Simulation summary

Within PBE+D3(BJ), Bi2S3 (space group Pnma) (+2% uniaxial strain along [010], other dimensions held) is found to have a mean NN distance of 2.688 Å, a smallest first-neighbour distance of bismuth of 2.632 Å and a maximum distance from Bi to its first-shell neighbors of 3.292 Å.
Within PBE, PtCoOSe (space group R3m) (+3% strain along the [11-20] axis, no transverse cell relaxation) is found to have a mean NN distance of 2.082 Å, a smallest first-neighbour distance of cobalt of 2.066 Å and a maximum distance from Co to its first-shell neighbors of 2.263 Å.
Ca2CuO3 (space group Immm) (in the Sr2CuO3 lattice) was studied in PBEsol, where its mean NN distance equals 2.117 Å and its average of the 7 shortest interatomic distances from the Ca site equals 2.571 Å.
Within PBEsol, NaNbO3 (space group R3m) (+2.25% shear strain between [1-100] and [11-20]) is found to have a mean NN distance of 2.013 Å, a smallest first-neighbour distance of niobium of 1.877 Å and a maximum distance from Nb to its first-shell neighbors of 2.110 Å.
InCrCN (space group P4/mmm) (in the InTiCN lattice) was studied in PBE, where its mean NN distance equals 2.236 Å and its average of the 6 shortest interatomic distances from the Cr site equals 2.285 Å.
Within PBE, TiZn (space group Pm-3m) (on the lattice of MnZn) is found to have a mean NN distance of 2.617 Å and an average of the 8 shortest interatomic distances from the Ti site of 2.617 Å.
Sc3B5N8 (space group P3m1) (in the Al3B5N8 lattice) was studied in PBE+D3(BJ), where its mean NN distance equals 1.702 Å and its Sc-site bond distance averaged over the first neighbor shell equals 2.046 Å.
Within PBEsol, NaAs (space group P4/mmm) (in the NaSb lattice) is found to have a mean NN distance of 3.237 Å and an average of the 12 shortest interatomic distances from the As site of 3.292 Å.